Crystal	Space group	System	Functional	Remark	Result
Zr2Pt2Se5Te3	Pm	+0.8% uniaxial strain along [100]	r2SCAN+rVV10	-	a-axis lattice constant 6.342 Å; b 3.822 Å; c 12.56 Å; volumetric mass density 7.372 g/cm³; mean distance to the closest neighbouring atom 2.608 Å; shortest Se nearest-neighbour distance 2.538 Å
PtNiGeSi	No. 6	-	r2SCAN meta-GGA	-	V/N 14.2 Å³/atom
Ag₃Au₅Al₆	No. 38	P = 2.5 GPa	SevenNet-l3i5 (machine-learned potential)	-	V/N 16.7 Å³/atom
HfSn₄Se₁₀	No. 164	-0.75% biaxial strain parallel to (0001)	r2SCAN+D3(BJ)	-	lattice strain Δd/d0 of the (0001) planes 0.555 %
La3Ni2O6	I4/mmm	-1.2% biaxial strain in the (001) plane	r2SCAN meta-GGA	-	lattice strain Δd/d0 of the (001) planes 0.804 %
IrPt4Ag3	P3m1	+1.5% biaxial strain in the (0001) plane	MGGAC	doubtful	highest spin magnetic moment among all atomic sites 0.725 μB
Au2PSe	R-3m	-	PET-OMAD-S (machine-learned potential)	-	formation enthalpy 0.11 eV atom⁻¹
Cs₂KVI₆	No. 225	-	r2SCAN meta-GGA	doubtful: the average over energy may be far from the value at the Fermi level itself, and can even change the other way	electronic density of states near the Fermi level (within about 0.2 eV) 0.779 states/eV per atom